Simulation summary

According to PBEsol ΔSCF on r²SCAN+rVV10 geometries, a surface O atom (bonded to Hf, and to Hf of the adsorbate; 0.1 Å below the adsorbate-free surface's top heavy atom) beside the adsorbed product of the step O-H* + O-Hf(C5H5)(NMe2)2* → (O)2Hf(C5H5)(NMe2)* + HNMe2 (earlier: HfCp(NMe2)3 binds at O-H and loses NMe2 as HNMe2) on amorphous HfO2 with 6.7 OH groups/nm² (adsorbed at a surface density of 0.84 × 10¹⁴ per cm²) (remark: its lab check passed, but had no case like this; one small patch, and a learned potential made the glass; the product may have lower forms) has an O 1s binding energy (referenced to the vacuum level of the adsorbate-free surface, calibrated to one measured line) of 534.15 eV and an oxygen 1s core-electron binding energy shift (ΔCEBE) from the same level in the substrate of -0.36 eV.